Crystal & Symmetry & Case & Method & Result \\
\hline
spinel cadmium gallium oxide & Fd-3m & - & PBEsol & lowest Γ-point phonon frequency excluding acoustic modes (imaginary reported as negative) 129.6 cm⁻¹; average high-frequency dielectric constant 4.598; orientationally averaged refractive index in the long-wavelength limit 2.144; refractive index difference n$_{e}$ − n$_{o}$ 0.000 \\
α-MoSi2 & I4/mmm & at 3 GPa & PET-OMAD-S (machine-learned potential) & lowest Γ-point phonon frequency excluding acoustic modes (imaginary reported as negative) 282.5 cm⁻¹ \\
NbTa$_{3}$O$_{10}$ & Amm2 & pressure: 1.5 GPa & PBEsol & a 7.101 angstrom; b lattice parameter 7.093 angstrom; length of lattice vector c 9.398 angstrom; mass per unit volume 5.582 g/cm3; mean nearest-neighbour (NN) spacing 1.861 angstrom; smallest first-neighbour distance of niobium 1.851 angstrom \\
SnSi$_{7}$C$_{8}$ & Pm & under biaxial strain of +0.75% in the (001) plane & HSE06@PBE & calculated min. direct gap 2.571 eV \\